We ran r2SCAN with semicore states on an O atom (bonded to 2 In and 2 Zn at 1.91 to 2.22 Å) in amorphous indium zinc oxide with an atomic In:Zn ratio of 5:1 (pristine, quenched model 6) (remark: such values missed their lab check; a learned potential made the glass) and found that its ¹⁷O C_Q is -2.27 MHz.

When an O atom (neighbours Ga at 1.87 Å (which has 4 O), Zn at 2.00 Å (4 O), In at 2.04 Å (4 O); 2.48 Å from the defect) at an O vacancy (charge +2; the missing O was bonded to 1 In, 1 Ga and 1 Zn; nearest metals In at 2.2 Å, Ga at 2.3 Å, Zn at 2.4 Å, Zn at 3.2 Å and Zn at 3.3 Å) in amorphous multicomponent oxide with In, Ga and Zn cations in a mole ratio of 1:1:2 is calculated with LAK on r2SCAN geometries (remark: such values missed their lab check; a learned potential made the glass), the ¹⁷O C_Q is 5.43 MHz and the asymmetry ηQ of the quadrupole coupling tensor is 0.73.

We ran r2SCAN on an O atom (bonded to 4 In; 3.64 Å from the defect) at an O vacancy holding one H (charge -1; as H on metal; the missing O was bonded to 3 In and 1 Ga; nearest metals In at 1.9 Å, In at 2.0 Å, Ga at 2.1 Å, In at 2.7 Å and Ga at 3.7 Å) in amorphous In-Ga oxide (In:Ga = 3:1) (remark: such values missed their lab check; a learned potential made the glass; it may ionize in a larger cell; metals trap two of the electrons, and in HSE06 such forms are almost never as stable as charge +1) and found that its ¹⁷O C_Q is -2.44 MHz and its asymmetry ηQ of the quadrupole coupling tensor is 0.61.

When an O atom (bonded to 1 In and 3 Ga; 3.92 Å from the defect) at an O vacancy (charge +2; the missing O was bonded to 1 In and 2 Ga; nearest metals Ga at 1.7 Å, Ga at 2.0 Å, In at 2.5 Å, Ga at 3.0 Å and Ga at 3.0 Å) in amorphous indium gallium oxide with an atomic In:Ga ratio of 1:2 is calculated with HSE06 on r2SCAN geometries (remark: such values missed their lab check; a learned potential made the glass), the ¹⁷O C_Q is -1.80 MHz.

We ran r2SCAN on an O atom (bonded to 1 In, 2 Ga and 1 Zn; 3.51 Å from the defect) at interstitial H (charge +1; as a hydroxyl; nearest metals Zn at 2.3 Å, Ga at 2.5 Å, Ga at 2.6 Å, In at 2.6 Å and In at 2.9 Å) in amorphous multicomponent oxide with In, Ga and Zn cations in a mole ratio of 2:1:3 (remark: such values missed their lab check; a learned potential made the glass) and found that its ¹⁷O C_Q is -1.81 MHz and its asymmetry ηQ of the quadrupole coupling tensor is 0.48.

We ran r2SCAN with semicore states on an O atom (bonded to 2 Ga and 1 Zn at 1.78 to 2.32 Å) in amorphous gallium zinc oxide with an atomic Ga:Zn ratio of 5:1 (pristine, quenched model 5) (remark: such values missed their lab check; a learned potential made the glass) and found that its ¹⁷O C_Q is 5.33 MHz.

We ran r2SCAN on an O atom (bonded to 1 In and 3 Zn; 2.79 Å from the defect) at an O vacancy with one H 2.2 Å away (charge -1; as H on metal; the missing O was bonded to 1 In and 3 Zn; the metals nearest to the vacant site are Zn at 1.5 Å, In at 1.9 Å, Zn at 2.4 Å, Zn at 2.5 Å and Zn at 3.7 Å) in amorphous multicomponent oxide with In, Ga and Zn cations in a mole ratio of 2:1:2 (remark: such values missed their lab check; a learned potential made the glass; metals trap two of the electrons, and in HSE06 such forms are almost never as stable as charge +1) and found that its ¹⁷O C_Q is 4.48 MHz and its asymmetry ηQ of the quadrupole coupling tensor is 0.46.

We ran LAK on r2SCAN geometries on an O atom (bonded to 3 In and 1 Zn; 2.95 Å from the defect) at an O vacancy (charge +2; the missing O was bonded to 2 In and 1 Ga; nearest metals Ga at 1.7 Å, In at 2.1 Å, In at 2.3 Å, In at 3.2 Å and Ga at 3.3 Å) in amorphous In-Ga-Zn oxide (In:Ga:Zn = 3:1:1) (remark: such values missed their lab check; a learned potential made the glass) and found that its ¹⁷O C_Q is 1.09 MHz.

We ran LAK on r2SCAN geometries on an O atom (bonded to 2 Ga and 1 Zn; 2.79 Å from the defect) (the lower in coupling of 2 such) at an O vacancy with one H 3.9 Å away (charge -1; as H on metal; the missing O was bonded to 3 Ga; the metals nearest to the vacant site are Ga at 1.3 Å, Ga at 1.5 Å, Zn at 1.8 Å, Zn at 3.2 Å and Zn at 3.3 Å) in amorphous Ga-Zn oxide (Ga:Zn = 1:1) (remark: such values missed their lab check; a learned potential made the glass; metals trap two of the electrons) and found that its ¹⁷O C_Q is 4.50 MHz.

When an O atom (bonded to 2 In and 1 Ga at 1.89 to 2.14 Å) in amorphous multicomponent oxide with In, Ga and Zn cations in a mole ratio of 4:1:1 (pristine, quenched model 5) is calculated with r2SCAN with semicore states (remark: such values missed their lab check; a learned potential made the glass), the ¹⁷O C_Q is 4.84 MHz.

When an O atom (bonded to 2 In and 2 Ga; to 1 In and 2 Ga without the defect; 3.25 Å from the defect) at an O vacancy holding one H (charge -1; as H on metal; the missing O was bonded to 2 In and 1 Ga; nearest metals Ga at 1.6 Å, In at 1.9 Å, In at 2.4 Å, In at 3.1 Å and Ga at 3.1 Å) in amorphous In-Ga oxide (In:Ga = 2:1) is calculated with LAK on r2SCAN geometries (remark: such values missed their lab check; a learned potential made the glass; metals trap two of the electrons, and in HSE06 such forms are almost never as stable as charge +1), the ¹⁷O C_Q is 2.04 MHz.

We ran r2SCAN with semicore states on an O atom (bonded to 4 Zn at 1.93 to 2.07 Å) in amorphous multicomponent oxide with In, Ga and Zn cations in a mole ratio of 1:3:6 (pristine, quenched model 8) (remark: such values missed their lab check; a learned potential made the glass) and found that its ¹⁷O C_Q is 1.00 MHz.

When an O atom (bonded to 3 In and 1 Ga; to 2 In and 1 Ga without the defect; 3.78 Å from the defect) at an O vacancy (charge +2; the missing O was bonded to 3 In and 1 Ga; nearest metals In at 2.3 Å, Ga at 2.4 Å, In at 2.6 Å, In at 2.8 Å and In at 3.8 Å) in amorphous indium gallium oxide with an atomic In:Ga ratio of 1:1 is calculated with LAK on r2SCAN geometries (remark: such values missed their lab check; a learned potential made the glass), the ¹⁷O C_Q is -2.87 MHz.

When an O atom (bonded to 3 Ga and 1 Zn at 1.85 to 2.20 Å) in amorphous In-Ga-Zn oxide (In:Ga:Zn = 1:4:1) (defect-free, quenched sample 5) is calculated with LAK on r2SCAN geometries (remark: such values missed their lab check; a learned potential made the glass), the ¹⁷O C_Q is 3.69 MHz.

We ran HSE06 on r2SCAN geometries on an O atom (bonded to 4 In; 3.12 Å from the defect) at interstitial H (charge +1; as a hydroxyl; nearest metals In at 2.5 Å, In at 2.6 Å, In at 2.7 Å, In at 2.8 Å and In at 3.0 Å) in amorphous In2O3 (remark: such values missed their lab check; a learned potential made the glass) and found that its ¹⁷O C_Q is 2.09 MHz.

When an O atom (bonded to 4 In; 2.49 Å from the defect) at an O vacancy holding one H (charge +1; as H on metal; the missing O was bonded to 2 In and 2 Zn; nearest metals Zn at 1.9 Å, In at 2.1 Å, In at 2.2 Å, Zn at 2.7 Å and Zn at 3.4 Å) in amorphous indium zinc oxide with an atomic In:Zn ratio of 1:2 is calculated with LAK on r2SCAN geometries (remark: such values missed their lab check; a learned potential made the glass; includes a lasting rearrangement of the glass), the ¹⁷O C_Q is 2.69 MHz.

When an O atom (bonded to 4 In; 3.24 Å from the defect) at an O vacancy (charge 0; the missing O was bonded to 4 In; nearest metals In at 1.7 Å, In at 2.0 Å, In at 2.5 Å, In at 2.9 Å and Zn at 3.7 Å) in amorphous multicomponent oxide with In, Ga and Zn cations in a mole ratio of 10:1:1 is calculated with LAK on r2SCAN geometries (remark: such values missed their lab check; a learned potential made the glass), the ¹⁷O C_Q is 2.15 MHz.

When an O atom (bonded to 1 In, 1 Ga and 1 Zn; 2.73 Å from the defect) at an O vacancy (charge +2; the missing O was bonded to 1 In, 2 Ga and 1 Zn; nearest metals In at 2.3 Å, Ga at 2.3 Å, Ga at 2.4 Å, Zn at 2.9 Å and Ga at 3.0 Å) in amorphous multicomponent oxide with In, Ga and Zn cations in a mole ratio of 3:2:1 is calculated with r2SCAN (remark: such values missed their lab check; a learned potential made the glass), the ¹⁷O C_Q is 5.70 MHz and the asymmetry ηQ of the quadrupole coupling tensor is 0.80.

When an O atom (bonded to 3 In and 1 Zn; 3.44 Å from the defect) at an O vacancy (charge 0; the missing O was bonded to 4 In; nearest metals In at 1.4 Å, In at 2.0 Å, In at 2.4 Å, In at 2.8 Å and Zn at 3.7 Å) in amorphous indium zinc oxide with an atomic In:Zn ratio of 2:1 is calculated with r2SCAN (remark: such values missed their lab check; a learned potential made the glass), the ¹⁷O C_Q is -1.75 MHz and the asymmetry ηQ of the quadrupole coupling tensor is 0.86.

We ran r2SCAN on an O atom (bonded to 4 Zn; 3.00 Å from the defect) at an O vacancy holding two H (charge +2; as one H on metal and a hydroxyl; the missing O was bonded to 4 Zn; nearest metals Zn at 1.8 Å, Zn at 1.9 Å, Zn at 2.1 Å, Zn at 2.4 Å and Zn at 3.4 Å) in amorphous gallium zinc oxide with an atomic Ga:Zn ratio of 1:2 (remark: such values missed their lab check; a learned potential made the glass) and found that its ¹⁷O C_Q is -2.76 MHz and its asymmetry ηQ of the quadrupole coupling tensor is 0.41.

We ran LAK on r2SCAN geometries on an O atom (bonded to 1 In and 2 Ga; 3.60 Å from the defect) at interstitial H (charge -1; as a hydroxyl; nearest metals Ga at 2.6 Å, In at 2.7 Å, Ga at 2.8 Å, Ga at 3.1 Å and Ga at 3.2 Å) in amorphous indium gallium oxide with an atomic In:Ga ratio of 1:5 (remark: such values missed their lab check; a learned potential made the glass; metals trap two of the electrons, and in HSE06 such forms are almost never as stable as charge +1; includes a lasting rearrangement of the glass) and found that its ¹⁷O C_Q is 4.14 MHz.

When an O atom (bonded to 3 Ga and 1 Zn; 3.26 Å from the defect) at an O vacancy (charge +2; the missing O was bonded to 1 In, 1 Ga and 1 Zn; nearest metals Zn at 1.7 Å, Ga at 1.9 Å, In at 2.3 Å, Ga at 3.5 Å and Ga at 3.8 Å) in amorphous In-Ga-Zn oxide (In:Ga:Zn = 2:3:1) is calculated with HSE06 on r2SCAN geometries (remark: such values missed their lab check; a learned potential made the glass; the sign means little, as η is near 1), the ¹⁷O C_Q is -3.41 MHz.

We ran r2SCAN with semicore states on an O atom (bonded to 3 In and 1 Zn at 1.98 to 2.28 Å) in amorphous multicomponent oxide with In, Ga and Zn cations in a mole ratio of 5:1:3 (pristine, quenched model 5) (remark: such values missed their lab check; a learned potential made the glass) and found that its ¹⁷O C_Q is -1.19 MHz.

We ran r2SCAN on an O atom (bonded to 4 Zn; to 5 Zn without the defect; 3.78 Å from the defect) at interstitial H (charge -1; as a hydroxyl; nearest metals Zn at 2.4 Å, Zn at 2.4 Å, Zn at 2.4 Å, Zn at 2.6 Å and Zn at 2.7 Å) in amorphous indium zinc oxide with an atomic In:Zn ratio of 1:5 (remark: such values missed their lab check; a learned potential made the glass; metals trap two of the electrons, and in HSE06 such forms are almost never as stable as charge +1; includes a lasting rearrangement of the glass) and found that its ¹⁷O C_Q is 3.70 MHz and its asymmetry ηQ of the quadrupole coupling tensor is 0.38.